* gas-phase dissociative electron attachment e⁻ + Hf(CF3)(OMe)3 → Hf(CF3)(OMe)2⁻ + OCH3: ωB97M-V//ωB97X-D3(BJ) (remark: not checked against measurements) thermochemical reaction threshold ΔE(0 K) 4.64 eV
* gas-phase dissociative ionization e⁻ + Cu(nacnac)(NH3) → Cu(nacnac) + NH3⁺ + 2 e⁻, nacnac: N,N'-dimethyl-2,4-pentanediiminato: ωB97M-V//ωB97X-D3(BJ) (remark: not checked against measurements) thermochemical reaction threshold ΔE(0 K) 10.85 eV
* gas-phase dipolar dissociation e⁻ + Mo(C4H6)(CO)2 → Mo(C4H6)(CO)⁻ + CO⁺ + e⁻, ligand: butadiene: ωB97M-V//ωB97X-D3(BJ) (remark: not checked against measurements; a ground state's spin is unsure) thermochemical reaction threshold ΔE(0 K) 15.24 eV
* the gas-phase dissociative ionization e⁻ + TiF2(NH3) → TiF2⁺ + NH3 + 2 e⁻: ωB97M-V//ωB97X-D3(BJ) (remark: not checked against measurements) thermochemical reaction threshold ΔE(0 K) 9.05 eV